Ti4Pd3Cu4 (space group Immm); r2SCAN; Drude plasma energy ħΩ_p 3.60 eV; RMS Fermi velocity 3.30 ×10⁵ m/s; bulk resistivity × electron mean free path 13.4 ×10⁻¹⁶ Ω m²; minimum plasma energy ħω_p 1.04 eV; plasma frequency along the direction where it is highest 4.59 eV; product of resistivity and electron mean free path along the most favourable axis 8.15 ×10⁻¹⁶ Ω m²